{"formula": "2H-MoSe₂", "case": "neutral Mo self-interstitial, 24 atoms/cell", "xc": "DFT-HSE06", "remark": "doubtful: the moment doesn't fit the electron count, so bands are partly filled on this k-mesh", "calculated HOMO-LUMO energy gap ΔE_HL [eV]": 0.000, "total magnetic moment per cell [μB]": 4.5, "largest local magnetic moment (spin contribution) [μB]": 2.859}
{"formula": "monoclinic palladium platinum sulfide PdPtS₂", "sg": "P2/m", "xc": "DFT-PBE", "compression modulus [GPa]": 115}
{"formula": "tetragonal ZrGeO₄", "sg": "P4/nbm", "case": "Bi dopant on a Ge site, 1 out of 4", "xc": "r²SCAN+D3(BJ)-ATM", "substitutional energy [eV]": 3.93}
{"formula": "covellite CuS", "sg": "P6₃/mmc", "case": "P dopant on a S site (5-fold site), 1 out of 18", "xc": "MACE-MPA-0 (machine-learned potential)", "substitutional energy [eV]": 0.87}
{"formula": "ferroelectric NbLiO₃", "sg": "R3c", "xc": "DFT-PBE", "calculated band gap [eV]": 3.53, "observed": "optical gap 3.81 eV (powder, direct allowed Tauc fit, UV-Visible Tauc plot)"}
{"formula": "orthorhombic tantalum titanium niobium oxide TaTiNb₂O₈", "sg": "Pmmm", "xc": "MACE-MPA-0 (machine-learned potential)", "average volume per atom [Å³/atom]": 11.9}
{"formula": "monoclinic tantalum vanadium hydride TaVH", "sg": "Cm", "case": "(010) surface plane, 8.0 Å thick film", "xc": "PET-OMat-S (machine-learned potential)", "surface energy per unit area [J m⁻²]": 2.34}
{"formula": "RuCoAl2", "sg": "R-3m", "case": "Sn substituting for Al (next to 2 Co and 6 Ru), 6.25% Sn", "xc": "DFT-r2SCAN", "lattice constant a [angstrom]": 4.140, "lattice constant c [angstrom]": 20.31, "average bond length at the dopant site (8 nearest neighbors) [angstrom]": 2.596, "atomic volume change ΔΩ/Ω_0 [%]": 1.804}